Simulation summary

At the DFT-LDA level, a substitutional molybdenum atom (MoFe) in bcc iron [Im$\bar{3}$m] (on 1 of 32 sublattice sites) shows a near-E$_{F}$ spin polarization of 26.58 %, a total magnetization of the cell of 64.02 μ_B and a highest spin moment of any atom of 2.282 μ_B.
According to DFT-LDA, the (110) facet of L10 FeNi (thickness t = 10.7 Å) (remark: doubtful) has a near-E$_{F}$ spin polarization of -57.66 %.
At the DFT (PBE) level, the (110) facet of B1 holmium monosulfide (thickness t = 3.9 Å) shows a near-E$_{F}$ spin polarization of -69.31 % and a highest spin moment of any atom of 3.271 μ_B.
According to DFT (PBEsol), monoclinic Ni$_{2}$Fe$_{3}$ [C2/m] (remark: doubtful) has a near-E$_{F}$ spin polarization of -44.10 %.